Calculated properties

Compound & System & Functional & Remark & Result \\
\hline
AlMe2Cl adsorbed on bare bixbyite In2O3(111) & coverage 0.56 per nm², intact & r2SCAN+rVV10 & - & shortest Cl-In bond length between adsorbate and surface 2.70 Å; shortest Al-O bond length between adsorbate and surface 1.80 Å; largest Al-Cl bond length change, adsorbed minus free molecule 0.332 Å; largest Al-C bond length change, adsorbed minus free molecule 0.012 Å \\
HCl adsorbed on the clean InP(110) surface & coverage 0.68 per nm², intact & r2SCAN+rVV10 & at best metastable, as a reacted form is lower in r2SCAN+rVV10 & shortest Cl-In bond length between adsorbate and surface 2.94 Å; largest Cl-H bond length change, adsorbed minus free molecule 0.009 Å \\
AlMe2Cl adsorbed on bare InAs(110) & coverage 0.64 per nm², intact & r2SCAN+rVV10 & - & shortest Cl-In bond length between adsorbate and surface 2.69 Å; shortest Al-As bond length between adsorbate and surface 2.54 Å; largest Al-Cl bond length change, adsorbed minus free molecule 0.160 Å; largest Al-C bond length change, adsorbed minus free molecule 0.042 Å \\
trimethylchlorosilane adsorbed on clean In$_{0.5}$Ga$_{0.5}$As(110) & coverage 0.69 per nm², intact & r2SCAN+rVV10 & the alloy is an ordered stand-in & shortest Cl-In bond length between adsorbate and surface 2.84 Å; largest Si-Cl bond length change, adsorbed minus free molecule 0.051 Å \\
TiCl$_{4}$ on amorphous InGaZnO$_{4}$ with 6.9 OH/nm² & coverage 0.86 per nm², intact & r2SCAN+rVV10 & one small patch, and a learned potential made the glass; the surface is metastable, as it has a lower form; a bond of the surface opens & shortest Cl-In bond length between adsorbate and surface 2.52 Å; shortest Ti-O bond length between adsorbate and surface 1.69 Å; shortest H···Cl hydrogen-bond distance (surface O-H donor) 2.42 Å; largest Ti-Cl bond length change, adsorbed minus free molecule 0.317 Å \\